Computed values

## underdense amorphous InGaZnO4 of density 5.53 g/cm³, O atom (bonded to 1 Ga and 2 Zn; 2.83 Å from the defect) at an O vacancy holding one H (charge +1; as H on metal; the missing O was bonded to 1 Ga and 2 Zn; nearest metals Zn at 2.1 Å, Ga at 2.2 Å, Zn at 2.5 Å, Zn at 3.3 Å and Ga at 3.8 Å)
HSE06 on r2SCAN geometries results
remark: such values missed their lab check; a learned potential made the glass; includes a lasting rearrangement of the glass
quadrupole coupling C_Q of ¹⁷O: 4.43 MHz

## amorphous In-Ga-Zn-O (In:Ga:Zn = 5:1:3), O atom (bonded to 3 In and 1 Zn; 3.80 Å from the defect) at an O vacancy holding one H (charge +1; as H on metal; the missing O was bonded to 3 In and 1 Zn; nearest metals Zn at 1.6 Å, In at 2.1 Å, In at 2.6 Å, Zn at 3.0 Å and In at 3.0 Å)
r²SCAN results
remark: such values missed their lab check; a learned potential made the glass
quadrupole coupling C_Q of ¹⁷O: 2.56 MHz
field-gradient asymmetry η: 0.13

## amorphous In-Ga oxide (In:Ga = 3:1), O atom (bonded to 4 In; 3.47 Å from the defect) at an O vacancy (charge 0; the missing O was bonded to 3 In and 1 Ga; nearest metals Ga at 1.6 Å, In at 1.9 Å, In at 2.4 Å, In at 2.5 Å and In at 3.7 Å)
LAK on r2SCAN geometries results
remark: such values missed their lab check; a learned potential made the glass
quadrupole coupling C_Q of ¹⁷O: -1.35 MHz

## a-InZnO (In:Zn = 1:1), O atom (bonded to 3 In and 1 Zn; 2.71 Å from the defect) at interstitial H (charge -1; as H on metal; nearest metals In at 1.7 Å, In at 1.9 Å, In at 2.7 Å, In at 2.8 Å and In at 3.4 Å)
HSE06 on r2SCAN geometries results
remark: such values missed their lab check; a learned potential made the glass; usually not the lowest form at this charge
quadrupole coupling C_Q of ¹⁷O: 1.63 MHz

## amorphous In-Ga-Zn-O (In:Ga:Zn = 2:1:1), O atom (bonded to 1 In, 1 Ga and 1 Zn; 3.33 Å from the defect) at an O vacancy (charge 0; the missing O was bonded to 2 In and 1 Ga; nearest metals In at 1.6 Å, In at 1.8 Å, In at 2.7 Å, Ga at 2.8 Å and Ga at 3.4 Å)
HSE06 on r2SCAN geometries results
remark: such values missed their lab check; a learned potential made the glass
quadrupole coupling C_Q of ¹⁷O: 5.94 MHz

## amorphous In-Ga-Zn-O (In:Ga:Zn = 3:1:2), O atom (bonded to 3 In and 1 Zn at 2.02 to 2.26 Å) (the 3rd highest in coupling of 3 such), defect-free, quenched sample 4
HSE06 on r2SCAN geometries results
remark: such values missed their lab check; a learned potential made the glass
quadrupole coupling C_Q of ¹⁷O: -2.28 MHz

## amorphous Ga-Zn oxide (Ga:Zn = 2:1), O atom (bonded to 2 Ga and 1 Zn at 1.81 to 2.00 Å), defect-free, quenched sample 2
r²SCAN results
remark: such values missed their lab check; a learned potential made the glass; the sign means little, as η is near 1
quadrupole coupling C_Q of ¹⁷O: -3.36 MHz
field-gradient asymmetry η: 0.96

## amorphous In-Ga-Zn oxide (In:Ga:Zn = 1:1:4), O atom (bonded to 1 In, 1 Ga and 1 Zn; 3.40 Å from the defect) at an O vacancy (charge +2; the missing O was bonded to 2 Ga and 1 Zn; nearest metals Zn at 2.6 Å, Ga at 3.0 Å, Zn at 3.1 Å, Ga at 3.1 Å and In at 3.1 Å)
r²SCAN results
remark: such values missed their lab check; a learned potential made the glass; includes a lasting rearrangement of the glass
quadrupole coupling C_Q of ¹⁷O: 5.02 MHz
field-gradient asymmetry η: 0.17